{"compound": "Ni₇Y₃Si₂", "space_group": "R3̄m", "method": "r2SCAN", "Y 4d orbital occupancy per atom": 2.3, "normalized first moment of the occupied Y 4d projected density of states about E_F [eV]": -2.58, "Ni 3d orbital occupancy per atom": 8.8, "normalized first moment of the occupied Ni 3d projected density of states about E_F [eV]": -2.17, "Si 3p orbital occupancy per atom": 3.0, "normalized first moment of the occupied Si 3p projected density of states about E_F [eV]": -4.37}
{"compound": "PuAgRbCl₅", "space_group": "C2/c", "method": "r2SCAN+U", "Rb 4p orbital occupancy per atom": 6.0, "band center ε_4p − E_VBM of occupied Rb states [eV]": -10.03, "Ag 4d orbital occupancy per atom": 9.9, "band center ε_4d − E_VBM of occupied Ag states [eV]": -1.99, "Pu 6d orbital occupancy per atom": 1.8, "Pu 5f orbital occupancy per atom": 5.2}